Computed values

When F on O's site next to Ti on Hf's site in HfO2 [Pca21] (in its lowest form at each charge) is calculated with HSE06 (remark: not checked against measurements), the charge-state -1 relaxation volume, Fermi level pinned to the valence band edge is 2.8 Å³ and the trace of the relaxation volume tensor for q = -1, E$_F$ at the CBM is 1.4 Å³.
When the vacancy-scandium pair ($\mathrm{Va_{Ga}}$–$\mathrm{Sc_{Ga}}$) in beta-gallium oxide (at the lowest point of the migration energy curve) is calculated with PBEsol (remark: depends on the cell's size; a rival form or path lies close; not checked against measurements), the charge-state -3 relaxation volume, Fermi level pinned to the valence band edge is 8.7 Å³ and the trace of the relaxation volume tensor for q = -3, E$_F$ at the CBM is -13.2 Å³.
We ran r²SCAN on an oxygen interstitial defect ($\mathrm{O_{i}}$) in cubic rhodium (Rh) [Fm$\bar{3}$m] and found that its defect relaxation volume (216-site supercell) is 12.5 Å³, its d$_{min}$(defect–Rh) is 1.91 angstrom and its QTAIM charge of the O defect atom is -0.87 e.
We ran DD-r²SCAN on nitrogen on the aluminum site ($\mathrm{N_{Al}}$) in 2H-aluminum nitride (ground-state structure at each charge state q) (remark: not checked against measurements) and found that its charge-state +1 relaxation volume, Fermi level pinned to the valence band edge is -5.7 Å³, its trace of the relaxation volume tensor for q = +1, E$_F$ at the CBM is 1.3 Å³, its rate of change of the formation energy with equibiaxial tensile strain in (001), charge +1, Fermi level at the top of the valence band is 139 meV/%, its strain sensitivity of the defect formation energy under [100] uniaxial tensile stress, signed minimum over orientations (q = +1, Fermi level at VBM) is 1 meV/% and its strain coefficient of the formation energy (tension positive) for uniaxial loading along [100] with free lateral relaxation, most positive over orientations, charge +1, Fermi level at E$_V$ is 146 meV/%.